DFT results

PBEsol on HSE06 geometries predicts that a pair made of a substitutional germanium impurity at the aluminum site and a substitutional zirconium impurity at the aluminum site in wurtzite AlN (charge -1, spin 1/2, about Cs symmetry, nucleus: N with 3 Al at 1.85 to 1.89 Å and 1 Zr at 2.14 Å, 2.14 Å from the atom with the most spin, mean of 2 alike) has an isotropic ¹⁴N hyperfine coupling a of 0.11 MHz, an axial ¹⁴N hyperfine coupling b (A∥ = a + 2b) of 1.47 MHz, a quadrupole coupling eQVzz/h of ¹⁴N of -0.78 MHz and a net spin on the atom (in its Voronoi cell) of 0.042 electrons.